{"formula": "low-density a-InGaZnO₄ model with ρ = 5.53 g·cm⁻³", "case": "O atom (neighbours Ga at 1.87 Å (which has 4 O), Ga at 1.91 Å (4 O), Ga at 2.01 Å (4 O); 2.73 Å from the defect) at an O vacancy with one H 2.6 Å away (charge 0; as H on metal; the missing O was bonded to 1 Ga and 3 Zn; the metals nearest to the vacant site are Ga at 2.0 Å, Zn at 2.3 Å, Zn at 2.6 Å, Zn at 2.8 Å and Zn at 3.3 Å)", "xc": "HSE06 on r2SCAN geometries", "remark": "not checked against measurements; a learned potential made the glass; the structure isn't a minimum in HSE06; it may ionize in a larger cell; this form is never the stable one in HSE06", "A_iso(¹⁷O) [MHz]": -86.8, "¹⁷O hyperfine principal value (smallest in magnitude) [MHz]": -80.2, "intermediate-magnitude principal value of the ¹⁷O hyperfine tensor [MHz]": -80.4, "principal ¹⁷O hyperfine coupling constant of largest magnitude [MHz]": -99.7}